Computed values

Task: estimate the HSE result for BaAlGeH in P3m1.
Answer: calculated least direct gap 1.63 eV

Q: What does r²SCAN give for rhombohedral lithium lanthanum iodide Li2LaI3 in R-3m, No. 166?
A: The density is 5.10 g/cm³, the energy above competing phases is 47 meV/atom, the cohesive energy is 3.11 eV/atom and the states at Fermi level is 0.22 per eV per atom.